Computed values

Be2MgN2 (#140) / MPB, on r2SCAN+rVV10 with the gap of HSE06 / shortest wavelength with anomalous dispersion in a waveguide: 638 nm
cubic BAs (#216) / MPB, on r2SCAN with the gap of HSE06 (remark: the shortest wavelength that was tried) / shortest wavelength with anomalous dispersion in a waveguide: 753 nm
SrPbGeO4 (P212121) / MPB, on r2SCAN with the gap of HSE06 / shortest wavelength with anomalous dispersion in a waveguide: 710 nm
Ag2BaGeS4 (#121) / MPB, on r2SCAN+rVV10 with the gap of HSE06 (remark: the shortest wavelength that was tried) / shortest wavelength with anomalous dispersion in a waveguide: 839 nm
Ti2PbO6 (#60) / MPB, on r2SCAN with the gap of HSE06 / shortest wavelength with anomalous dispersion in a waveguide: 707 nm
MgZn2S3 (Cmc21) / MPB, on r2SCAN+rVV10 with the gap of HSE06 / shortest wavelength with anomalous dispersion in a waveguide: 666 nm
Sr2TiO(AsO4)2 (P21/c) / MPB, on r2SCAN with the gap of HSE06 / shortest wavelength with anomalous dispersion in a waveguide: 663 nm
ZnAg2SiTe4 (#82) / MPB, on r2SCAN with the gap of HSE06 / shortest wavelength with anomalous dispersion in a waveguide: 969 nm
Mg2TeO5 (#15) / MPB, on r2SCAN with the gap of HSE06 / shortest wavelength with anomalous dispersion in a waveguide: 622 nm
Bi3TeO9B (#173), gap: own / MPB, on r2SCAN / shortest wavelength with anomalous dispersion in a waveguide: 745 nm
GaZn2NaTe4 (#121) / MPB, on r2SCAN with the gap of HSE06 / shortest wavelength with anomalous dispersion in a waveguide: 937 nm
InAgGeSe4 (#82) / MPB, on r2SCAN with the gap of HSE06 / shortest wavelength with anomalous dispersion in a waveguide: 907 nm
Sn7Ti3O20 (#65) / MPB, on r2SCAN with the gap of HSE06 / shortest wavelength with anomalous dispersion in a waveguide: 625 nm
Pb3SnTe4 (P4/mmm) / MPB, on r2SCAN+rVV10 with the gap of HSE06 (remark: the shortest wavelength that was tried) / shortest wavelength with anomalous dispersion in a waveguide: 2120 nm
TaAlSrO5 (#15) / MPB, on r2SCAN with the gap of HSE06 / shortest wavelength with anomalous dispersion in a waveguide: 654 nm
In2Si2O7 (#12) / MPB, on r2SCAN with the gap of HSE06 / shortest wavelength with anomalous dispersion in a waveguide: 620 nm